Computed values

SrRh2P2 in P3221 / r2SCAN / me* (∥ ab) 0.45 m₀ / conduction-band effective mass along c 0.60 m₀
ScNiZn5 in P4/mmm / r2SCAN / lightness in the CIE L*a*b* color space 82 / color coordinate a* -5 / CIELAB b* 7 / C* value in CIELAB color space 9
ordered K2.5Li0.5As in P63/mmc / r2SCAN+rVV10 / heat of formation -0.52 eV atom⁻¹
Pd3PtAg in C2/m / r2SCAN / per-atom electron population of the occupied Pd(4d) states 9.3 / mean energy of the filled palladium 4d states measured from the Fermi level -2.38 eV / per-atom electron population of the occupied Pt(5d) states 9.0 / mean energy of the filled platinum 5d states measured from the Fermi level -2.97 eV / per-atom electron population of the occupied Ag(4d) states 9.8 / mean energy of the filled silver 4d states measured from the Fermi level -4.19 eV
C11H15N3O2 in C2/c / r2SCAN+rVV10 / effective mass of electrons 4.00 m₀
GdYH2Br4 in P-6m2, 155Gd Mössbauer spectroscopy / r2SCAN+rVV10 / δ(Gd) relative to the SmPd3 source 0.60 mm/s / Gd quadrupole coupling constant 4.15 mm/s / EFG Vzz (Gd) 9.44 ×10²¹ V/m² / Gd-site field-gradient asymmetry parameter 0.00
LaMgPtAu in R3m / r2SCAN / interband ε2 at 0.5 eV 61 / interband ε2 at 0.75 eV 39 / interband ε2 at 1 eV 27 / interband ε2 at 1.25 eV 24 / interband ε2 at 1.5 eV 16 / interband ε2 at 2 eV 14
Sr2PdZn3Ge4 in P-4m2 / r2SCAN (remark: metallic, and in good metals electrons carry most of the heat) / bulk-to-shear modulus ratio 2.24 / compressional wave velocity 4.19 km s⁻¹ / transverse acoustic velocity 2.22 km s⁻¹ / mean sound speed 2.48 km s⁻¹ / TD 271 K / minimal lattice thermal conductivity (k_min) 0.65 W/mK
CsTl2MgF5 in Immm / r2SCAN / splitting of the top two valence bands 0.00 eV
LaRh2GeSb in P4/nmm / r2SCAN / per-atom electron population of the occupied La(5d) states 2.2 / mean energy of the filled lanthanum 5d states measured from the Fermi level -2.49 eV / per-atom electron population of the occupied La(4f) states 0.2 / mean energy of the filled lanthanum 4f states measured from the Fermi level -1.84 eV / per-atom electron population of the occupied Rh(4d) states 8.4 / mean energy of the filled rhodium 4d states measured from the Fermi level -2.67 eV
Li5MnOF5 in P-6m2 / r2SCAN+U / electron density-of-states effective mass 1.1 m₀ / effective DOS Nc (T = 300 K) 3e+19 per cm³ / separation between the lowest conduction band and the next one of the same spin 1.32 eV / mh* 3.0 m₀ / mdh* 3.6 m₀ / VB effective density of states at room temperature 1.7e+20 per cm³
C17H16O2S in P-1 / r2SCAN+rVV10 / nearest-neighbour C–H distance 1.08 Å / shortest C–C bond length 1.36 Å / nearest-neighbour O–S distance 1.45 Å